Simulation summary

We ran rev-vdW-DF2 on the elementary step HI* → H* + I* on the Si-terminated NiSi₂(111) surface bearing 6.9 pre-adsorbed I per nm² (slab cell with a surface area of 1.15 nm²) (remark: this method missed its lab check on clean surfaces' barriers; any barrier to entering the layer is left out) and found that its transition-state energy relative to the gas-phase reactant is 0.18 eV. When the reaction Ru(dmbd)(CO)3* → Ru(CO)3* + dmbd* on Ru(10-15) precovered with 1.2 dmbd per nm² (1.69 nm² cell, dmbd: 2,3-dimethylbutadiene) is calculated with optB88-vdW//rev-vdW-DF2 (remark: the same calculation in rev-vdW-DF2 missed its lab check on clean surfaces' barriers), the transition-state energy relative to the gas-phase reactant is -3.76 eV.